Relaxed structures from a DFT study of interstitial C at the Si core of the basal 90° Shockley partial in SiC (P63mc)

They can include metastable forms and reference structures, such as a clean host or a free molecule. Learned potentials proposed many of the starting structures, and made any amorphous part.

The defect in the dipole's cell (C449Si448, charge -1, net moment 1 μB), relaxed in r2SCAN:
897
Lattice="19.5304 -20.1947 -1.4829 17.7455 20.1947 1.5496 0 0 12.3107" pbc="T T T"
C 7.013 -2.979 -0.082
Si 5.335 -2.253 -0.093
C 19.111 -17.969 0.013
Si 20.904 -17.345 -0.004
C 20.986 -15.45 0.011
C 15.693 -15.423 0.033
Si 17.465 -14.801 0.025
Si 22.777 -14.826 0.008
C 17.501 -12.907 0.031
C 22.816 -12.921 0.026
Si 15.736 -12.277 0.036
Si 21.042 -12.285 0.028
Si 26.389 -12.313 0.043
C 10.429 -10.411 0.032
C 15.736 -10.396 0.043
C 21.053 -10.39 0.038
C 26.399 -10.396 0.044
Si 13.963 -9.779 0.043
Si 19.273 -9.759 0.042
Si 24.62 -9.745 0.04
C 8.648 -7.95 0.006
C 24.617 -7.829 0.043
Si 10.421 -7.358 0.039
Si 21.024 -7.229 0.047
Si 26.402 -7.173 0.044
C 26.386 -5.254 0.043
C 31.819 -5.321 0.048
Si 6.936 -4.852 -0.03
Si 22.741 -4.689 0.046
C 22.62 -2.797 0.044
C 33.75 -2.818 0.042
Si 26.23 -2.066 0.023
C 13.941 -7.9 0.052
C 19.251 -7.863 0.05
C 29.975 -7.828 0.052
Si 15.697 -7.259 0.056
C 10.413 -5.508 0.06
C 15.645 -5.375 0.071
C 20.969 -5.338 0.052
Si 12.14 -4.819 0.078
Si 17.394 -4.727 0.065
Si 28.186 -4.572 0.055
C 12.084 -2.934 0.12
C 17.277 -2.835 0.075
C 28.178 -2.603 0.074
Si 15.482 -2.219 0.098
Si 20.795 -2.186 0.055
Si 31.982 -2.152 0.052
C 15.253 -0.334 0.122
C 20.573 -0.303 0.056
C 32.296 -0.269 0.085
Si 18.769 0.323 0.075
Si 10.321 -2.408 0.151
Si 13.427 0.278 0.179
Si 28.857 0.552 0.279
C 9.898 -0.575 0.448
C 8.31 -0.559 1.103
Si 7.891 -2.392 1.443
C 2.933 -0.318 1.442
Si 4.759 0.293 1.383
C 4.939 2.184 1.445
Si 6.778 2.768 1.444
C 23.658 -15.471 1.542
Si 7.767 -7.35 1.539
C 7.78 -5.494 1.523
C 4.439 -2.875 1.458
Si 2.715 -2.214 1.471
Si 26.691 0.55 1.451
C 6.82 4.676 1.497
C 12.207 9.776 1.549
Si 10.43 10.439 1.541
C 15.801 12.308 1.538
C 21.099 12.285 1.537
Si 17.584 12.932 1.535
Si 22.871 12.888 1.537
Si 12.244 12.974 1.536
C 17.647 14.823 1.522
C 22.909 14.765 1.517
Si 14.104 15.482 1.528
Si 19.436 15.452 1.513
C 19.559 17.349 1.489
Si 17.814 17.995 1.503
Si 18.251 -17.333 1.557
C 18.332 -15.44 1.561
Si 14.832 -14.779 1.572
Si 20.112 -14.811 1.554
C 14.857 -12.894 1.574
C 20.152 -12.912 1.565
C 25.489 -12.945 1.576
Si 13.091 -12.271 1.576
Si 18.383 -12.283 1.571
Si 23.713 -12.293 1.568
C 13.088 -10.404 1.58
C 18.389 -10.393 1.58
C 23.726 -10.388 1.577
Si 11.313 -9.807 1.575
Si 16.613 -9.765 1.583
Si 21.944 -9.752 1.578
Si 27.292 -9.745 1.586
C 11.302 -7.945 1.579
C 16.588 -7.875 1.593
C 21.93 -7.848 1.584
C 27.298 -7.819 1.584
Si 13.054 -7.299 1.593
Si 18.353 -7.242 1.591
Si 23.71 -7.204 1.583
Si 29.085 -7.172 1.59
C 13.02 -5.425 1.613
C 18.295 -5.355 1.6
C 23.67 -5.306 1.583
C 29.102 -5.242 1.588
Si 9.543 -4.918 1.601
Si 14.753 -4.753 1.614
Si 20.056 -4.712 1.593
Si 30.936 -4.666 1.588
Si 25.454 -4.635 1.58
C 14.651 -2.86 1.637
C 19.933 -2.821 1.595
C 31.023 -2.77 1.592
C 25.363 -2.733 1.573
Si 18.126 -2.201 1.611
Si 23.499 -2.152 1.577
Si 34.681 -2.189 1.578
Si 29.237 -2.055 1.611
C 17.916 -0.316 1.618
C 23.242 -0.274 1.561
C 34.91 -0.294 1.585
Si 16.105 0.308 1.648
Si 21.431 0.34 1.584
Si 36.699 0.332 1.56
Si 31.485 0.376 1.628
C 10.509 2.084 1.643
C 15.935 2.202 1.622
C 21.245 2.231 1.582
C 31.6 2.274 1.599
C 26.426 2.402 1.562
Si 12.303 2.769 1.634
Si 17.699 2.837 1.602
Si 22.984 2.877 1.568
Si 33.369 2.882 1.585
Si 28.157 3.035 1.592
C 12.236 4.671 1.593
C 17.612 4.727 1.583
C 22.917 4.764 1.569
C 28.175 4.883 1.59
Si 8.627 5.288 1.558
Si 14.02 5.331 1.587
Si 19.378 5.366 1.574
Si 24.658 5.439 1.566
Si 29.946 5.454 1.588
C 8.636 7.218 1.551
C 13.991 7.238 1.568
C 19.338 7.259 1.564
C 24.638 7.309 1.568
C 29.953 7.324 1.587
Si 12.204 7.864 1.563
Si 17.558 7.88 1.564
Si 22.866 7.897 1.563
Si 28.178 7.926 1.581
C 17.55 9.771 1.552
C 22.854 9.77 1.556
Si 15.776 10.407 1.55
Si 21.087 10.398 1.551
Si 26.396 10.382 1.566
C 9.559 -3.088 1.663
Si 12.868 -2.261 1.667
C 12.577 -0.378 1.747
C 29.742 -0.212 1.686
Si 10.706 0.185 1.885
Si 7.492 0.207 2.753
C 5.621 -0.359 2.892
Si 6.935 -4.853 3.048
C 7.013 -2.979 2.996
Si 5.334 -2.253 2.985
Si 2.076 0.321 2.996
C 7.685 2.105 2.972
C 2.244 2.213 3.012
Si 4.056 2.827 2.994
Si 5.93 5.333 3.038
Si 22.071 15.423 3.048
C 16.906 17.36 3.048
C 19.106 -17.97 3.094
Si 20.902 -17.346 3.075
C 20.985 -15.451 3.089
C 15.69 -15.425 3.109
Si 17.462 -14.802 3.103
Si 22.776 -14.826 3.086
C 17.499 -12.908 3.109
C 22.815 -12.921 3.103
Si 15.735 -12.278 3.114
Si 21.042 -12.285 3.106
Si 26.389 -12.313 3.121
C 10.428 -10.415 3.111
C 15.736 -10.397 3.121
C 21.053 -10.39 3.115
C 26.399 -10.397 3.122
Si 13.962 -9.781 3.122
Si 19.273 -9.759 3.119
Si 24.62 -9.745 3.118
C 8.648 -7.951 3.084
C 13.941 -7.901 3.131
C 19.251 -7.862 3.128
C 24.618 -7.829 3.121
C 29.978 -7.835 3.127
Si 10.421 -7.358 3.117
Si 15.697 -7.259 3.134
Si 21.025 -7.228 3.125
Si 26.403 -7.174 3.122
C 10.413 -5.508 3.138
C 15.645 -5.375 3.149
C 20.97 -5.337 3.129
C 26.39 -5.255 3.119
C 31.823 -5.327 3.126
Si 17.393 -4.727 3.143
Si 22.742 -4.688 3.122
Si 28.192 -4.58 3.127
C 22.623 -2.795 3.116
C 33.754 -2.82 3.12
C 28.191 -2.61 3.13
Si 20.797 -2.186 3.129
Si 31.988 -2.157 3.135
Si 26.25 -2.064 3.11
C 20.576 -0.303 3.123
C 25.911 -0.197 3.059
Si 18.771 0.323 3.147
Si 34.07 0.344 3.131
Si 24.077 0.378 3.092
Si 28.927 0.533 3.146
C 18.602 2.216 3.139
C 34.217 2.239 3.121
C 23.859 2.266 3.105
C 29 2.397 3.131
Si 9.544 2.692 3.136
Si 20.355 2.852 3.123
Si 30.77 2.94 3.132
Si 25.555 2.987 3.094
C 9.527 4.626 3.114
C 14.934 4.709 3.129
C 20.273 4.739 3.113
C 25.537 4.849 3.102
C 30.811 4.817 3.125
Si 11.32 5.296 3.124
Si 16.708 5.353 3.12
Si 22.029 5.383 3.108
Si 27.291 5.484 3.117
C 11.31 7.219 3.104
C 16.671 7.252 3.105
C 21.994 7.27 3.103
C 27.29 7.341 3.118
Si 9.53 7.866 3.09
Si 14.884 7.872 3.105
Si 20.219 7.884 3.102
Si 25.515 7.917 3.109
C 9.537 9.786 3.079
C 14.883 9.771 3.091
C 20.206 9.769 3.092
C 25.509 9.778 3.104
Si 13.106 10.415 3.087
Si 18.437 10.404 3.089
Si 23.736 10.388 3.094
C 13.13 12.324 3.076
C 18.458 12.3 3.077
C 23.739 12.261 3.08
Si 14.922 12.943 3.076
Si 20.234 12.919 3.073
C 14.982 14.836 3.067
C 20.291 14.808 3.056
Si 16.782 15.463 3.061
Si 12.14 -4.819 3.156
C 12.084 -2.934 3.197
C 17.276 -2.835 3.152
Si 10.321 -2.408 3.229
Si 15.482 -2.219 3.175
C 15.253 -0.334 3.199
C 32.3 -0.272 3.159
C 13.243 2.17 3.183
Si 15.018 2.818 3.159
Si 13.427 0.278 3.257
C 9.898 -0.575 3.526
C 8.31 -0.559 4.181
C 4.44 -2.875 4.537
Si 7.891 -2.392 4.521
C 2.935 -0.318 4.522
Si 4.76 0.293 4.462
C 4.939 2.184 4.523
Si 6.778 2.768 4.522
Si 18.24 -17.335 4.636
C 23.658 -15.471 4.62
C 18.327 -15.442 4.639
Si 14.827 -14.781 4.649
Si 20.109 -14.813 4.632
C 20.151 -12.913 4.643
Si 18.383 -12.283 4.649
Si 23.713 -12.294 4.646
Si 7.767 -7.351 4.617
C 7.78 -5.495 4.601
C 25.358 -2.737 4.643
Si 2.715 -2.214 4.55
Si 23.497 -2.15 4.65
C 23.218 -0.272 4.628
C 29.715 -0.239 4.645
Si 36.687 0.332 4.646
Si 26.589 0.592 4.644
C 26.391 2.446 4.635
Si 22.983 2.879 4.649
Si 28.139 3.054 4.644
C 6.82 4.676 4.574
C 22.918 4.765 4.647
Si 8.627 5.288 4.636
Si 24.663 5.433 4.649
C 8.636 7.218 4.629
C 13.992 7.238 4.646
C 19.338 7.259 4.642
C 24.641 7.305 4.648
Si 12.204 7.863 4.641
Si 17.558 7.88 4.642
Si 22.868 7.895 4.642
C 12.208 9.774 4.627
C 17.55 9.771 4.63
C 22.855 9.768 4.634
Si 10.431 10.435 4.618
Si 15.776 10.407 4.629
Si 21.088 10.398 4.629
Si 26.397 10.38 4.644
C 15.801 12.308 4.618
C 21.1 12.284 4.615
Si 17.584 12.932 4.614
Si 22.871 12.888 4.615
Si 12.246 12.969 4.614
C 17.647 14.823 4.602
C 22.909 14.764 4.595
Si 14.107 15.48 4.607
Si 19.436 15.452 4.592
C 19.559 17.349 4.569
Si 17.814 17.995 4.584
C 18.014 19.891 4.581
C 14.855 -12.896 4.652
C 25.489 -12.945 4.653
Si 13.089 -12.277 4.655
C 13.087 -10.408 4.659
C 18.389 -10.393 4.657
C 23.726 -10.389 4.654
Si 11.313 -9.809 4.652
Si 16.613 -9.766 4.661
Si 21.943 -9.752 4.656
Si 27.292 -9.746 4.663
C 11.302 -7.946 4.657
C 16.589 -7.875 4.671
C 21.929 -7.849 4.662
C 27.298 -7.822 4.661
Si 13.054 -7.299 4.671
Si 18.353 -7.242 4.669
Si 23.71 -7.205 4.66
Si 29.085 -7.178 4.664
C 13.02 -5.425 4.69
C 18.296 -5.354 4.678
C 23.669 -5.307 4.659
C 29.105 -5.26 4.658
Si 9.543 -4.918 4.678
Si 14.753 -4.753 4.692
Si 20.056 -4.712 4.67
Si 30.934 -4.673 4.666
Si 25.454 -4.637 4.656
C 9.559 -3.088 4.74
C 14.652 -2.86 4.715
C 19.934 -2.82 4.67
C 31.019 -2.778 4.665
Si 12.868 -2.261 4.744
Si 18.127 -2.201 4.688
Si 34.671 -2.187 4.662
Si 29.227 -2.086 4.675
C 17.917 -0.316 4.691
C 34.888 -0.292 4.677
Si 16.106 0.309 4.724
Si 21.42 0.34 4.654
Si 31.457 0.373 4.688
C 10.509 2.084 4.721
C 15.935 2.202 4.699
C 21.243 2.232 4.659
C 31.593 2.268 4.666
Si 12.303 2.769 4.712
Si 17.699 2.837 4.678
Si 33.363 2.879 4.66
C 12.236 4.671 4.67
C 17.612 4.726 4.66
C 28.17 4.893 4.651
Si 14.02 5.331 4.664
Si 19.378 5.365 4.652
Si 29.944 5.453 4.662
C 29.954 7.323 4.663
Si 28.177 7.92 4.662
C 12.577 -0.378 4.824
Si 10.706 0.185 4.963
Si 7.493 0.207 5.831
Si 28.622 0.609 5.815
C 5.622 -0.36 5.969
C 7.686 2.105 6.05
Si 6.936 -4.853 6.125
C 7.013 -2.979 6.074
Si 5.335 -2.253 6.062
Si 2.074 0.321 6.073
C 2.242 2.213 6.09
Si 4.056 2.826 6.072
Si 5.93 5.333 6.115
C 14.979 14.838 6.149
C 20.291 14.808 6.134
Si 22.071 15.422 6.127
Si 16.779 15.465 6.14
C 16.901 17.362 6.128
C 19.102 -17.97 6.169
Si 20.899 -17.346 6.152
C 20.983 -15.451 6.166
C 15.687 -15.422 6.187
Si 17.459 -14.802 6.18
Si 22.776 -14.827 6.163
C 17.499 -12.907 6.187
C 22.815 -12.921 6.181
Si 15.734 -12.279 6.191
Si 21.042 -12.286 6.183
Si 26.389 -12.313 6.198
C 10.429 -10.418 6.188
C 15.736 -10.398 6.198
C 21.053 -10.39 6.193
C 26.399 -10.397 6.2
Si 13.962 -9.781 6.199
Si 19.273 -9.759 6.197
Si 24.62 -9.746 6.195
C 8.649 -7.952 6.161
C 13.942 -7.901 6.208
C 19.251 -7.862 6.205
C 24.615 -7.832 6.198
C 29.974 -7.83 6.209
Si 10.421 -7.358 6.194
Si 15.697 -7.259 6.212
Si 21.024 -7.228 6.202
Si 26.4 -7.176 6.199
C 10.413 -5.508 6.215
C 15.645 -5.375 6.226
C 20.97 -5.337 6.206
C 26.385 -5.263 6.194
C 31.815 -5.326 6.207
Si 12.14 -4.82 6.233
Si 17.394 -4.727 6.22
Si 22.742 -4.688 6.198
Si 28.191 -4.59 6.191
C 17.277 -2.834 6.229
C 22.622 -2.795 6.191
C 33.733 -2.809 6.199
C 28.177 -2.662 6.179
Si 20.796 -2.184 6.205
Si 31.948 -2.156 6.228
Si 26.246 -2.06 6.182
C 20.567 -0.301 6.198
C 25.777 -0.204 6.154
Si 18.766 0.323 6.223
Si 34.02 0.346 6.219
Si 24.014 0.375 6.178
C 18.6 2.216 6.216
C 34.201 2.239 6.201
C 23.847 2.268 6.191
C 28.99 2.401 6.157
Si 9.544 2.692 6.213
Si 15.018 2.818 6.237
Si 20.353 2.852 6.2
Si 30.752 2.933 6.194
Si 25.555 2.973 6.195
C 9.528 4.626 6.192
C 14.934 4.709 6.207
C 20.272 4.739 6.191
C 25.539 4.837 6.194
C 30.806 4.811 6.198
Si 11.32 5.296 6.202
Si 16.709 5.353 6.197
Si 22.029 5.383 6.186
Si 27.299 5.456 6.206
C 11.311 7.219 6.182
C 16.671 7.251 6.183
C 21.994 7.27 6.181
C 27.294 7.322 6.201
Si 9.531 7.866 6.169
Si 14.885 7.872 6.182
Si 20.219 7.884 6.179
Si 25.519 7.91 6.189
C 9.538 9.786 6.158
C 14.883 9.77 6.17
C 20.207 9.768 6.169
C 25.511 9.773 6.182
Si 13.105 10.415 6.165
Si 18.437 10.404 6.167
Si 23.738 10.385 6.172
C 13.129 12.323 6.156
C 18.458 12.299 6.155
C 23.74 12.259 6.157
Si 14.92 12.944 6.156
Si 20.234 12.919 6.151
C 12.084 -2.934 6.275
Si 10.321 -2.408 6.307
Si 15.483 -2.219 6.253
C 15.254 -0.334 6.276
C 32.211 -0.26 6.257
Si 13.428 0.278 6.334
C 13.244 2.17 6.261
C 9.898 -0.575 6.604
C 8.31 -0.559 7.258
C 28.242 -0.128 7.406
Si 4.76 0.293 7.538
C 4.44 -2.875 7.614
Si 7.892 -2.392 7.598
Si 2.715 -2.214 7.627
C 2.936 -0.318 7.598
C 4.94 2.184 7.6
Si 6.778 2.768 7.599
C 19.557 17.349 7.647
Si 18.238 -17.335 7.711
C 23.657 -15.471 7.697
C 18.327 -15.442 7.716
Si 14.828 -14.781 7.729
Si 20.108 -14.813 7.709
C 14.855 -12.896 7.73
C 20.151 -12.913 7.72
C 25.488 -12.945 7.731
Si 13.088 -12.278 7.731
Si 18.382 -12.283 7.726
Si 23.713 -12.294 7.723
C 13.087 -10.409 7.734
C 18.389 -10.394 7.734
C 23.725 -10.389 7.732
Si 11.313 -9.809 7.729
Si 16.613 -9.766 7.738
Si 21.943 -9.753 7.733
Si 27.291 -9.745 7.741
C 11.302 -7.946 7.734
C 16.589 -7.875 7.748
C 21.929 -7.849 7.74
C 27.296 -7.821 7.739
Si 7.767 -7.351 7.694
Si 13.054 -7.299 7.748
Si 18.353 -7.242 7.746
Si 23.709 -7.206 7.737
Si 29.08 -7.166 7.747
C 7.781 -5.495 7.678
C 23.667 -5.308 7.737
C 29.09 -5.241 7.746
Si 20.056 -4.711 7.747
Si 25.453 -4.641 7.73
Si 30.916 -4.645 7.741
C 19.935 -2.819 7.748
C 30.971 -2.761 7.74
C 25.354 -2.742 7.72
Si 34.662 -2.186 7.736
Si 23.487 -2.149 7.729
C 23.178 -0.276 7.716
C 34.876 -0.292 7.745
Si 21.399 0.338 7.738
Si 36.679 0.332 7.717
Si 26.566 0.473 7.703
C 21.236 2.232 7.74
C 31.569 2.295 7.748
C 26.411 2.355 7.724
Si 22.975 2.881 7.73
Si 28.158 2.945 7.743
Si 33.347 2.884 7.739
C 6.82 4.676 7.652
C 12.236 4.671 7.748
C 17.612 4.726 7.738
C 22.914 4.766 7.727
C 28.177 4.825 7.74
Si 8.627 5.288 7.714
Si 14.02 5.331 7.742
Si 19.378 5.365 7.73
Si 24.66 5.433 7.729
Si 29.94 5.432 7.742
C 8.636 7.218 7.707
C 13.991 7.238 7.724
C 19.338 7.259 7.72
C 24.639 7.304 7.727
C 29.951 7.309 7.741
Si 12.204 7.864 7.719
Si 17.558 7.88 7.72
Si 22.867 7.895 7.72
Si 28.179 7.915 7.738
C 12.207 9.775 7.705
C 17.55 9.771 7.708
C 22.855 9.768 7.711
Si 10.43 10.439 7.698
Si 15.776 10.407 7.707
Si 21.088 10.397 7.706
Si 26.398 10.378 7.721
C 15.801 12.308 7.696
C 21.1 12.284 7.692
Si 17.584 12.932 7.692
Si 22.872 12.887 7.692
Si 12.242 12.973 7.694
C 17.646 14.824 7.68
C 22.91 14.764 7.673
Si 14.095 15.487 7.686
Si 19.435 15.452 7.67
Si 17.812 17.995 7.663
C 18.012 19.891 7.658
C 13.02 -5.425 7.768
C 18.296 -5.354 7.755
Si 9.543 -4.918 7.756
Si 14.753 -4.752 7.769
C 9.559 -3.088 7.818
C 14.652 -2.859 7.792
Si 12.869 -2.26 7.822
Si 18.127 -2.2 7.766
Si 29.083 -1.976 7.78
C 17.916 -0.315 7.771
Si 16.105 0.309 7.802
Si 31.338 0.415 7.797
C 10.509 2.084 7.798
C 15.935 2.202 7.777
Si 12.303 2.769 7.789
Si 17.698 2.837 7.756
C 12.578 -0.378 7.902
Si 10.706 0.185 8.04
C 29.607 -0.211 8.141
Si 7.493 0.207 8.908
C 5.622 -0.36 9.046
Si 5.335 -2.253 9.14
Si 2.074 0.32 9.147
C 7.686 2.105 9.127
Si 4.056 2.826 9.149
C 19.105 -17.97 9.244
Si 20.901 -17.346 9.228
C 20.984 -15.451 9.243
Si 22.776 -14.826 9.24
C 8.648 -7.951 9.239
Si 6.936 -4.853 9.203
C 7.013 -2.979 9.151
C 25.754 -0.227 9.215
C 2.242 2.213 9.166
Si 5.93 5.333 9.193
Si 9.53 7.866 9.246
C 9.537 9.787 9.236
C 14.882 9.771 9.247
C 20.206 9.768 9.247
Si 13.105 10.417 9.243
Si 18.437 10.404 9.245
Si 23.738 10.385 9.249
C 13.128 12.326 9.234
C 18.458 12.299 9.232
C 23.74 12.259 9.235
Si 14.918 12.946 9.233
Si 20.234 12.919 9.228
C 14.976 14.841 9.225
C 20.291 14.808 9.211
Si 22.071 15.422 9.204
Si 16.776 15.466 9.217
C 16.895 17.364 9.205
C 15.689 -15.425 9.267
Si 17.461 -14.803 9.258
C 17.499 -12.908 9.264
C 22.815 -12.921 9.259
Si 15.735 -12.278 9.269
Si 21.042 -12.286 9.261
Si 26.389 -12.313 9.276
C 10.428 -10.417 9.264
C 15.736 -10.397 9.275
C 21.053 -10.39 9.27
C 26.399 -10.397 9.278
Si 13.963 -9.781 9.275
Si 19.273 -9.759 9.274
Si 24.62 -9.746 9.273
C 13.942 -7.901 9.285
C 19.251 -7.863 9.283
C 24.615 -7.831 9.276
C 29.973 -7.827 9.286
Si 10.421 -7.358 9.271
Si 15.697 -7.259 9.289
Si 21.024 -7.228 9.28
Si 26.4 -7.174 9.277
C 10.413 -5.508 9.293
C 15.645 -5.375 9.304
C 20.969 -5.337 9.284
C 26.382 -5.259 9.276
C 31.811 -5.318 9.281
Si 12.14 -4.819 9.311
Si 17.394 -4.727 9.298
Si 22.741 -4.689 9.277
Si 28.177 -4.566 9.288
C 17.278 -2.834 9.308
C 22.62 -2.797 9.273
C 33.727 -2.807 9.275
C 28.136 -2.609 9.325
Si 15.483 -2.219 9.331
Si 20.794 -2.184 9.285
Si 26.212 -2.074 9.267
Si 31.937 -2.147 9.269
C 20.561 -0.302 9.285
C 32.212 -0.257 9.313
Si 18.763 0.323 9.306
Si 34.016 0.345 9.283
Si 24.001 0.371 9.251
C 13.244 2.17 9.339
C 18.598 2.216 9.296
C 34.198 2.239 9.275
C 23.85 2.266 9.265
C 28.993 2.383 9.322
Si 9.545 2.692 9.291
Si 15.018 2.818 9.315
Si 20.35 2.852 9.28
Si 30.753 2.935 9.298
Si 25.563 2.964 9.255
C 9.528 4.626 9.27
C 14.934 4.709 9.285
C 20.271 4.739 9.27
C 25.54 4.831 9.265
C 30.807 4.812 9.287
Si 11.32 5.297 9.279
Si 16.708 5.353 9.275
Si 22.027 5.384 9.265
Si 27.302 5.448 9.273
C 11.31 7.219 9.259
C 16.67 7.252 9.261
C 21.993 7.27 9.259
C 27.295 7.317 9.274
Si 14.884 7.873 9.26
Si 20.218 7.884 9.257
Si 25.52 7.909 9.265
C 25.512 9.772 9.259
C 12.085 -2.934 9.353
Si 10.321 -2.408 9.384
C 15.254 -0.334 9.355
Si 13.428 0.278 9.412
Si 28.843 0.542 9.632
C 9.898 -0.575 9.681
C 8.31 -0.559 10.336
Si 4.76 0.293 10.615
C 4.44 -2.875 10.691
Si 7.892 -2.392 10.676
Si 2.715 -2.214 10.703
C 2.935 -0.318 10.674
Si 26.62 0.539 10.659
C 4.939 2.184 10.677
Si 6.778 2.768 10.677
C 6.82 4.676 10.73
C 22.91 14.764 10.75
Si 19.435 15.452 10.747
C 19.557 17.349 10.723
Si 17.811 17.995 10.737
C 18.012 19.891 10.728
Si 18.249 -17.333 10.789
C 23.658 -15.471 10.775
C 18.331 -15.44 10.794
Si 14.833 -14.777 10.806
Si 20.111 -14.811 10.787
C 14.857 -12.893 10.808
C 20.152 -12.912 10.798
C 25.489 -12.945 10.809
Si 13.091 -12.272 10.809
Si 18.383 -12.283 10.803
Si 23.713 -12.293 10.801
C 13.088 -10.405 10.812
C 18.389 -10.393 10.812
C 23.726 -10.389 10.81
Si 11.313 -9.807 10.806
Si 16.613 -9.765 10.816
Si 21.943 -9.753 10.811
Si 27.292 -9.744 10.819
C 11.302 -7.945 10.811
C 16.589 -7.875 10.826
C 21.928 -7.85 10.818
C 27.296 -7.819 10.817
Si 7.767 -7.35 10.771
Si 13.054 -7.299 10.825
Si 18.353 -7.242 10.824
Si 23.708 -7.207 10.815
Si 29.081 -7.167 10.823
C 7.78 -5.494 10.756
C 13.02 -5.424 10.845
C 18.296 -5.354 10.833
C 23.665 -5.31 10.817
C 29.094 -5.238 10.825
Si 9.543 -4.918 10.833
Si 14.753 -4.752 10.847
Si 20.056 -4.712 10.826
Si 30.925 -4.657 10.82
Si 25.447 -4.642 10.812
C 19.935 -2.82 10.828
C 31.001 -2.76 10.826
C 25.341 -2.748 10.809
Si 18.127 -2.201 10.845
Si 23.484 -2.153 10.812
Si 34.668 -2.186 10.807
C 23.193 -0.277 10.799
C 34.888 -0.292 10.809
Si 21.407 0.339 10.82
Si 36.686 0.332 10.788
C 21.24 2.232 10.818
C 31.587 2.273 10.839
C 26.418 2.397 10.798
Si 17.698 2.837 10.835
Si 22.981 2.879 10.805
Si 33.358 2.879 10.82
Si 28.154 3.024 10.841
C 12.236 4.671 10.826
C 17.612 4.726 10.816
C 22.916 4.765 10.804
C 28.175 4.873 10.828
Si 8.627 5.288 10.791
Si 14.02 5.331 10.82
Si 19.377 5.366 10.808
Si 24.663 5.43 10.803
Si 29.945 5.448 10.824
C 8.636 7.219 10.784
C 13.991 7.238 10.801
C 19.337 7.259 10.798
C 24.641 7.303 10.802
C 29.953 7.32 10.821
Si 12.203 7.865 10.796
Si 17.557 7.88 10.797
Si 22.868 7.895 10.797
Si 28.178 7.917 10.814
C 12.206 9.776 10.783
C 17.55 9.771 10.786
C 22.856 9.768 10.789
Si 10.429 10.44 10.775
Si 15.776 10.408 10.783
Si 21.088 10.397 10.784
Si 26.397 10.38 10.798
C 15.801 12.309 10.772
C 21.1 12.284 10.77
Si 17.584 12.932 10.769
Si 22.872 12.887 10.769
Si 12.241 12.978 10.77
C 17.646 14.824 10.756
Si 14.093 15.49 10.761
C 9.559 -3.088 10.895
C 14.652 -2.859 10.87
Si 12.869 -2.26 10.9
Si 29.209 -2.045 10.865
C 17.916 -0.316 10.853
Si 16.105 0.309 10.882
Si 31.427 0.377 10.894
C 10.509 2.084 10.876
C 15.935 2.202 10.856
Si 12.303 2.769 10.867
C 12.577 -0.378 10.98
C 29.659 -0.202 11.078
Si 10.706 0.185 11.118
Si 7.492 0.207 11.986
C 5.621 -0.359 12.124
Si 2.076 0.321 12.224
C 7.685 2.105 12.205
C 2.243 2.213 12.243
Si 4.056 2.827 12.226
C 25.852 -0.212 12.257
Si 24.057 0.37 12.312
C 23.86 2.263 12.34
Si 25.565 2.97 12.335
C 9.527 4.626 12.347
C 20.272 4.739 12.347
C 25.541 4.837 12.343
Si 5.93 5.333 12.271
Si 22.028 5.383 12.342
C 11.31 7.219 12.337
C 16.67 7.252 12.339
C 21.993 7.27 12.336
Si 9.53 7.866 12.324
Si 14.884 7.873 12.338
Si 20.218 7.884 12.334
Si 25.517 7.915 12.342
C 9.537 9.787 12.313
C 14.882 9.771 12.324
C 20.206 9.769 12.324
C 25.51 9.777 12.336
Si 13.105 10.417 12.32
Si 18.437 10.404 12.322
Si 23.737 10.387 12.327
C 13.128 12.326 12.309
C 18.458 12.299 12.309
C 23.739 12.261 12.313
Si 14.92 12.945 12.308
Si 20.234 12.919 12.306
C 14.978 14.84 12.299
C 20.291 14.808 12.288
Si 22.071 15.422 12.281
Si 16.778 15.466 12.293
C 16.898 17.363 12.28
Si 34.067 0.345 12.362
C 13.243 2.17 12.417
C 18.601 2.216 12.374
C 34.215 2.239 12.354
C 29.007 2.407 12.389
Si 9.544 2.692 12.369
Si 15.018 2.818 12.393
Si 20.353 2.852 12.357
Si 30.768 2.942 12.373
C 14.934 4.71 12.362
C 30.813 4.819 12.363
Si 11.32 5.297 12.357
Si 16.708 5.353 12.353
Si 27.296 5.471 12.357
C 27.292 7.332 12.354
C 18.014 19.891 13.805
